formula  space group  case  functional  remark  result  experiment
rhombohedral LaOF  -  (0001) face, 20.1-Å-thick slab  PW91  doubtful: it includes the strain energy of another functional's geometry  surface energy 0.79 J m-2  -
Al3As2Sb  Cm, #8  -  LAK  -  calculated width of the largest electronic gap close to EF 1.680 eV; calculated E_gap (HOMO-LUMO) 1.680 eV  -
2H-SiC  -  (11-20) face, 9.3 Å layer with hydrogen surface passivation  PBE0@PBE  -  ionization energy 6.05 eV  -
Ga3AlP3As  Cm  (010) surface, 9.8 Å film  LDA  -  electron affinity 4.61 eV  -
Ga2TeSe  R3m, #160  2D form, 3-layer  r2SCAN+D3(BJ)  doubtful  electron affinity 4.82 eV  -
AlScN2  R-3m, #166  (10-10) face, 4.4-Å-thick slab  RPBE  doubtful: it includes the strain energy of another functional's geometry  surface energy 2.34 J m-2  -
MoNb2CN2  P-6m2, #187  -  r2SCAN  -  density of states within about 0.4 eV of the Fermi energy 0.281 states/eV per atom  -
Ga2InAl5P2As6  Pm, #6  -  PBE  -  electron band mass 0.09 mₑ  -
GaScY2N4  R3m, #160  -  PET-OMAD-S (machine-learned potential)  -  B0 179 GPa  -
ZnMgO2  R-3m, #166  neutral hydrogen in an interstitial position, 28-atom supercell, referenced to the pure elements  PBEsol  -  E_f 2.69 eV  -
InAgCl4  C2/m, #12  2D form, 2-layer  revTPSS  -  calculated lowest direct band-gap energy E_dir 2.087 eV  -
Al3In2As5  R3m, #160  -  LDA  -  electron band mass 0.05 mₑ  -
lautite (CuAsS)  Pnma, #62  neutral arsenic vacancy, periodic cell with 24 atoms  PBEsol  -  mean radial shift ⟨Δr⟩ of the defect's first neighbours (negative if inward) -0.038 Å; maximum change in position of a host atom 0.487 Å  -
MoV3O8  Immm, #71  -  PBEsol  -  volume per atom 10.0 Å3/atom  -
hexagonal Ag2O  P-3m1, #164  substitutional cadmium impurity at the silver site, sublattice concentration 1/18  r2SCAN+D3(BJ)  doubtful: it includes the strain energy of another functional's geometry  substitution energy -1.61 eV  -
tetrataenite (FeNi)  -  -  r2SCAN  -  density of states within about 0.2 eV of the Fermi energy 0.566 states/eV per atom; average electron speed at the Fermi level 5.370 10⁵ m/s; spin polarization P close to the Fermi level -51.21 %; maximum site-projected spin moment 2.831 μ_B  Fe0.5Ni0.5 (alloy, Fm-3m): ordered moment = 2.54 μB (single crystal, for Fe, 300 K, disordered, neutron scattering)